Computed values

## KRbAgAlF6 (F-43m), neutral vacant K site, 40-atom cell, from the pure elements
PBE results
remark: doubtful: it includes the strain energy of another functional's geometry
energy of formation: 4.4 eV

## GeSi3 (Pmm2), neutral Si antisite on the Ge site, under +1% of biaxial strain in the (100) plane ({110} on the underlying cubic axes), 32-atom cell, Si-rich
rev-vdW-DF2 results
remark: doubtful: it includes the strain energy of another functional's geometry
energy of formation: 0.0 eV

## KBa3Ru2O9 (P63/mmc), neutral vacant Ru site, 30-atom cell, from the pure elements
MACE-MPA-0+D3(BJ) (machine-learned potential) results
energy of formation: 7.7 eV

## TaVN2 (P3), neutral V vacancy (site 3 of 3), 36-atom cell, from the pure elements
TPSS results
remark: doubtful: it includes the strain energy of another functional's geometry
energy of formation: 4.1 eV

## Hf5CN4 (I4/m), neutral native N interstitial, 30-atom cell, from the pure elements
PW91 results
remark: doubtful: it includes the strain energy of another functional's geometry
energy of formation: 2.6 eV

## ZnSiO3 (R32), neutral vacant Zn site, 40-atom cell, from the pure elements
MACE-MPA-0+D3(BJ) (machine-learned potential) results
energy of formation: 3.7 eV

## GaAs (P-3m1), neutral vacant As site, 36-atom cell, As-rich
MACE-MPA-0 (machine-learned potential) results
energy of formation: 0.3 eV

## TaNbO5 (Pm), neutral vacant O site (next to 1 Nb and 1 Ta), under +2.4% of biaxial strain in the (001) plane (on the ordered crystal's own axes), 28-atom cell, from the pure elements
rev-vdW-DF2 results
remark: doubtful: it includes the strain energy of another functional's geometry
energy of formation: 5.9 eV

## CsVBr3 (P63/mmc), neutral vacant Cs site, 30-atom cell, from the pure elements
r2SCAN results
remark: not the ground state
energy of formation: 3.1 eV

## alpha-TeO2 (P41212), neutral vacant Te site, 24-atom cell, O-rich
PBE results
remark: doubtful: it includes the strain energy of another functional's geometry
energy of formation: 2.0 eV

## WMoS2Te2 (P3m1), neutral S vacancy (next to 3 W), 24-atom cell, from the pure elements
LDA results
remark: doubtful: it includes the strain energy of another functional's geometry
energy of formation: 4.0 eV

## r-BN (R3m), neutral vacant B site, 50-atom cell, N-rich
MACE-MPA-0 (machine-learned potential) results
remark: doubtful: it includes the strain energy of another functional's geometry
energy of formation: 4.1 eV

## theta-TaN (P-6m2), neutral H interstitial, 36-atom cell, Ta-rich
MACE-MPA-0 (machine-learned potential) results
energy of formation: 0.5 eV

## InGaAl2N4 (Pm), neutral Ga vacancy, 32-atom cell, from the pure elements
MACE-MPA-0 (machine-learned potential) results
energy of formation: 6.5 eV

## NbS2, neutral vacant Nb site in a sheet, 36-atom cell, Nb-rich
revPBE results
remark: doubtful: it includes the strain energy of another functional's geometry
energy of formation: 5.9 eV

## InGa5P6 (Cm), neutral vacant P site (site 4 of 4), 36-atom cell, from the pure elements
PBEsol results
energy of formation: 3.5 eV

## Y3Si2F (P-4m2), neutral Si vacancy, 24-atom cell, from the pure elements
PBEsol results
energy of formation: 0.9 eV

## Zr10Al6O (P-31m), neutral vacant Zr site (site 3 of 3), 34-atom cell, from the pure elements
PBE results
energy of formation: 2.2 eV

## B2 IrAl (Pm-3m), neutral Al vacancy, 64-atom cell, Al-rich
r2SCAN results
energy of formation: 1.5 eV

## GaAlP2 (P3m1), neutral P antisite on the Al site, 36-atom cell, from the pure elements
WC results
remark: doubtful: it includes the strain energy of another functional's geometry
energy of formation: 2.8 eV

## SiGe (P63mc), neutral vacant Ge site (site 2 of 2), 32-atom cell, Si-rich
r2SCAN results
energy of formation: 2.8 eV

## antifluorite Li2S (Fm-3m), neutral H at an interstitial site, 48-atom cell, S-rich
SevenNet-0 (machine-learned potential) results
energy of formation: 1.4 eV

## Cd4Se3S (P-43m), neutral vacant Se site, 32-atom cell, from the pure elements
MACE-MPA-0 (machine-learned potential) results
energy of formation: 2.8 eV

## MgZnO2 (P3m1), neutral vacant Zn site, 36-atom cell, from the pure elements
LDA results
remark: doubtful: it includes the strain energy of another functional's geometry
energy of formation: 6.1 eV

## Ti9WGe6 (Amm2), neutral vacant Ti site (site 1 of 4), 32-atom cell, from the pure elements
PET-OMAD-S (machine-learned potential) results
energy of formation: 2.7 eV

## orthorhombic RuB2, neutral vacant Ru site, 24-atom cell, Ru-rich
r2SCAN results
energy of formation: 4.3 eV

## Nb2WMoSe8 (Pmm2), neutral vacant Se site (next to 2 Mo and 1 Nb), 24-atom cell, from the pure elements
rev-vdW-DF2 results
energy of formation: 2.9 eV

## ZrTi2N3 (P-3m1), neutral vacant N site (next to 3 Ti and 3 Zr), 24-atom cell, from the pure elements
PBEsol results
energy of formation: 3.2 eV

## Ga3AlPAs3 (Pm), neutral vacant Al site, 32-atom cell, from the pure elements
PET-OMat-S+D3(BJ) (machine-learned potential) results
energy of formation: 3.7 eV

## Ge2BiSbTe5 (R3m), neutral F interstitial, 36-atom cell, from the pure elements
r²SCAN+rVV10 results
energy of formation: -2.1 eV

## WMoTe4 (P-3m1), neutral native W interstitial, 36-atom cell, from the pure elements
rev-vdW-DF2 results
energy of formation: 3.0 eV

## AuCu3-type YIn3 (Pm-3m), neutral Y vacancy, 32-atom cell, In-rich
PBEsol results
remark: doubtful
energy of formation: 0.6 eV